Computed values

compound	symmetry	functional	result
SrMgCu	P6̄2m, No. 189	r2SCAN	real part of the relative permittivity at 633 nm -11; dielectric loss factor ε″ at 633 nm wavelength 8.5
SrLaIr₄Ge₄	P4/mmm, No. 123	r2SCAN	dNN(Ir–Ge) 2.46 Å; dNN(La–Ge) 3.27 Å; dNN(Sr–Ge) 3.28 Å
Mg₄Au₅Ge	P4/mmm, No. 123	r2SCAN	R(450 nm) 80 %; R(550 nm) 79 %; R(633 nm) 80 %; R(650 nm) 80 %
Y₅AsTe₄	I4/mmm, No. 139	r²SCAN+rVV10	dip position in the reflection spectrum 530 nm; reflectivity at the dip wavelength 20 %
Tl2InI5	Cm	r²SCAN+rVV10	avg. Bader vol. (Tl) 37.6 Å^3; avg. Bader vol. (In) 19.7 Å^3; avg. Bader vol. (I) 49.0 Å^3
NaLiGe₄O₉	Pca2₁, No. 29	r²SCAN shifted to the HSE06 gap	refractive index n (λ → ∞) 1.72; ε∞ 2.97; RI at 589 nm 1.75; static electronic birefringence 0.003; birefringence value (Δn) at λ = 589 nm 0.003; Abbe coefficient 50
C₁₄H₁₉N₃O₃	P1̄, No. 2	r²SCAN+rVV10	average net Bader charge per C atom 0.43 e; average net Bader charge per H atom 0.09 e; average net Bader charge per O atom -1.25 e; average net Bader charge per N atom -1.28 e
Fe₄RhAl₅	Pmmm, No. 47	r2SCAN	avg. Bader vol. (Fe) 17.4 Å^3; avg. Bader vol. (Rh) 22.6 Å^3; avg. Bader vol. (Al) 6.8 Å^3